DFT results

At the PBEsol, with the gap widened to HSE06's level, Ti3GeO8 (space group #21) shows an ε∞ (scissor-corrected to the HSE06 gap) of 5.0 and a static dielectric constant with the band gap corrected to the HSE06 value of 29.1.

At the r2SCAN meta-GGA level, Mg2CdSe3 (space group Cmc21) shows a shear modulus of 16 GPa and an elastic modulus (E) of 44 GPa.

According to AMSET without the carriers' screening of phonons (r2SCAN's bands fitted to HSE06's, with spin-orbit coupling), BaTeS3 (space group Pnma) has a ratio of POP to total scattering rate for holes in the pristine crystal at T = 900 K of 99 %, an AMSET p-type PF_best/PF_worst at 900 K and the optimal doping for the best axis of 2.9, a p-type PF_max (AMSET, best axis, 900 K) of 6.5 μW/(cm K²), an electrical conductivity σ computed with AMSET for 10¹⁹ cm⁻³ hole doping at 900 K of 1 S/cm and a hole mobility at p = 10¹⁹ cm⁻³ and 900 K (AMSET) of 1 cm2/V·s.

At the r2SCAN meta-GGA level, the actinium bismuth oxide Ac3BiO7 (space group #63) shows a lattice contribution to the thermal conductivity along a at 300 K (Boltzmann transport, r2SCAN functional) of 1.87 W/(m·K), a component of the lattice thermal conductivity tensor along b at 300 K (DFT-r2SCAN, BTE) of 2.70 W/(m·K), a lattice thermal conductivity κL in the c direction at 300 K from the phonon BTE with the r2SCAN functional of 3.71 W/(m·K), a phonon mean free path at 50% cumulative lattice thermal conductivity at 300 K (BTE, r2SCAN) of 45.5 nm, an isotopically pure average lattice thermal conductivity at 300 K (r2SCAN, BTE) of 2.76 W/(m·K) and a four-phonon (4ph) share of scattering among the phonons responsible for heat transport at 300 K from the Peierls–Boltzmann equation in r2SCAN of 19.9 %.

At the r2SCAN meta-GGA level, the zirconium palladium phosphide Zr2Pd3P3 (space group #62) shows a compression modulus of 154 GPa.

At the Boltzmann equation in the hybrid HSE06, with V's mass set to 24.3 level, Mg4VO5 (space group C2/m) (temperature: 300, mass of: V, mass: 24.3) (remark: without scattering by spins) shows a b-axis lattice thermal conductivity κ_lat at 300 K with mass substitution on one element (HSE06, phonon BTE) of 37.33 W/(m·K) and a κ_lat,c (300 K, BTE, HSE06, mass substitution on one element) of 30.55 W/(m·K).

At the r2SCAN meta-GGA level, CdSnAsP (space group #9) shows a cell volume per atom of 26.9 Å3/atom.

According to Boltzmann equation in r2SCAN, with Zn's mass set to 209, ZnSc2Se4 spinel (temperature: 300, mass of: Zn, mass: 209.0) has an off-diagonal share of the phonon thermal conductivity at 300 K from r2SCAN Boltzmann transport with one atomic species assigned a different mass of 4.54 %, a relative weight of four-phonon processes in the scattering of heat-conducting phonons at 300 K after changing the mass of one atomic species (r2SCAN Boltzmann transport) of 7.4 %, a κ-weighted median phonon MFP at 300 K with mass substitution on one element (Boltzmann transport, r2SCAN meta-GGA) of 110.7 nm, a κL along a at 300 K (BTE, r2SCAN, one element's mass modified) of 4.93 W/(m·K), a b-axis lattice thermal conductivity at 300 K (BTE, r2SCAN) with the atomic mass of one element changed of 4.93 W/(m·K) and a κph ∥ c (300 K, phonon BTE, DFT-r2SCAN, modified mass for one element) of 4.93 W/(m·K).